Formula & System & Theory & Remark & Integrated spin density summed over all As sites [electrons] & Integrated spin density summed over all B sites [electrons] & Integrated spin density summed over all Ga sites [electrons] \\
\hline
gallium arsenide & Ga-on-As antisite defect neighboring B incorporated on the Ga sublattice, q = +1, S = 1/2, approximate Cs symmetry & hybrid DFT (HSE06) & probably depends on the cell's size & 0.39 & -0.01 & 0.61 \\